Relaxed structures from a DFT study of cleavage through a sheet of Te on Cu sites in the (100) plane of Cu (Fm-3m); 3.92 Te per nm² or 1 per 4 primitive cells of the plane, neutral cell, cut between atomic planes 1.79 Å apart

They can include metastable forms, forms that only their symmetry keeps from distorting, and reference structures, such as a clean host or a free molecule. Many lattices were held, and may come from another functional. Learned potentials proposed many of the starting structures, and made any amorphous part.

A slab (31 Cu and 1 Te atoms), relaxed in r2SCAN with the first 8 atoms held:
32
Lattice="5.0534 0 0 0 5.0534 0 0 0 25" pbc="T T F"
Cu 0 0 11.61
Cu 2.527 0 11.61
Cu 0 2.526 11.61
Cu 2.527 2.526 11.61
Cu 1.263 1.263 13.397
Cu 3.79 1.263 13.397
Cu 1.263 3.79 13.397
Cu 3.79 3.79 13.397
Cu 1.263 1.263 6.287
Cu 3.79 1.263 6.287
Cu 1.263 3.79 6.287
Cu 3.79 3.79 6.287
Cu 0 0 8.02
Cu 2.527 0 8.022
Cu 0 2.526 8.022
Cu 2.527 2.526 8.021
Cu 1.263 1.263 9.818
Cu 3.79 1.263 9.818
Cu 1.263 3.79 9.818
Cu 3.79 3.79 9.818
Cu 0 0 15.175
Cu 2.527 0 15.198
Cu 0 2.526 15.198
Cu 2.527 2.526 15.199
Cu 1.252 1.251 16.981
Cu 3.802 1.251 16.981
Cu 1.252 3.801 16.981
Cu 3.802 3.801 16.981
Cu 2.527 0 18.747
Cu 0 2.526 18.747
Cu 2.527 2.526 18.673
Te 0 0 19.661

A periodic cell of the crystal with a sheet of the guest (Cu31Te), relaxed in r2SCAN with its height free:
{"group": "P4/mmm", "cell": {"a": 5.053, "c": 14.715}, "sites": [["Cu", "1a", 0, 0, 0], ["Cu", "1c", 0.5, 0.5, 0], ["Cu", "1d", 0.5, 0.5, 0.5], ["Cu", "2e", 0, 0.5, 0.5], ["Cu", "2f", 0, 0.5, 0], ["Cu", "2g", 0, 0, 0.2435], ["Cu", "2h", 0.5, 0.5, 0.2421], ["Cu", "4i", 0, 0.5, 0.2437], ["Cu", "8r", 0.2499, 0.2499, 0.1215], ["Cu", "8r", 0.2567, 0.2567, 0.3659], ["Te", "1b", 0, 0, 0.5]]}
